Computed values

Formula  Space group  System  Functional  Conduction band minimum below the vacuum level [eV]
ordered GaP0.6As0.4(100)  No. 44  3.9 Å slab  HISS  3.48